First-principles data

compound	space group	theory	formation energy from the elements [eV per atom]
Ga3BP3Sb	Pmm2, #25	PBE	-0.15